Simulation summary

r2SCAN gives Cu2GaAlS4 in I-42m an energy of formation of -0.85 eV per atom.
MACE-MPA-0+D3(BJ) (machine-learned potential) gives ordered SiSe1.5S0.5 in P21 an energy of formation of -0.51 eV per atom.
WC gives Zn2ZrTiO6 in R3 (remark: doubtful: it includes the strain energy of another functional's geometry) an energy of formation of -2.51 eV per atom.
PET-MAD-S 1.6 (machine-learned potential) gives Au2Si in Cmc21 an energy of formation of 0.05 eV per atom.
LAK predicts that In3As2Sb in P63mc (remark: doubtful: it includes the strain energy of another functional's geometry) has an energy of formation of -0.36 eV per atom.
PBEsol gives ordered Mg0.5Hg0.5Se in R-3m an energy of formation of -0.63 eV per atom.
PBEsol gives Ba4Pb2BiAsSb2 in Pm an energy of formation of -0.73 eV per atom.
PET-OMat-S (machine-learned potential) predicts that SrAl2P2 in R-3m has an energy of formation of -0.73 eV per atom.
LAK predicts that Sn2GeSiO6 in R3 (remark: doubtful: it includes the strain energy of another functional's geometry) has an energy of formation of -2.04 eV per atom.
r2SCAN predicts that Pt4Zn6LiAu in I4/mmm has an energy of formation of -0.54 eV per atom.
LDA gives BeCu2SnSe4 in I-4 an energy of formation of -0.39 eV per atom.
PBEsol predicts that indium(III) arsenide in I4/m has an energy of formation of 0.08 eV per atom. In experiments on InAs (F-43m), the formation enthalpy is -58.6 kJ/mol (298 K).
r2SCAN gives TiNbS3Se in Cm (remark: doubtful: it includes the strain energy of another functional's geometry) an energy of formation of -1.30 eV per atom.
PET-OMat-S (machine-learned potential) predicts that Ti2VAlC2 in P63mc has an energy of formation of -0.74 eV per atom.
r²SCAN+rVV10 gives Ca2CrMoO8 in I-4m2 (remark: doubtful: it includes the strain energy of another functional's geometry) an energy of formation of -2.64 eV per atom.
PBEsol predicts that Al6AsSb5 in P3m1 has an energy of formation of -0.15 eV per atom.
HSE06 predicts that TiRhAl6 in P4/mmm has an energy of formation of -0.51 eV per atom.
rSCAN predicts that PtNi2Cu3 in P-6m2 (remark: doubtful: it includes the strain energy of another functional's geometry) has an energy of formation of 0.04 eV per atom.
HSE06 gives Pb4Si3C in P3m1 an energy of formation of 0.80 eV per atom.
rev-vdW-DF2 gives HfZr3I8 in R3m (remark: doubtful: it includes the strain energy of another functional's geometry) an energy of formation of -1.13 eV per atom.
r2SCAN predicts that Ti2W3N5 in P-6m2 has an energy of formation of -0.96 eV per atom.
r²SCAN+D3(BJ)-ATM predicts that WTiSn2S8 in C2/m has an energy of formation of -0.78 eV per atom.
r²SCAN-L predicts that Al6N2P2SbAs in P1 (remark: doubtful: it includes the strain energy of another functional's geometry) has an energy of formation of -0.66 eV per atom.
PET-OMat-S (machine-learned potential) gives Ti3GaB in Pm-3m an energy of formation of -0.43 eV per atom.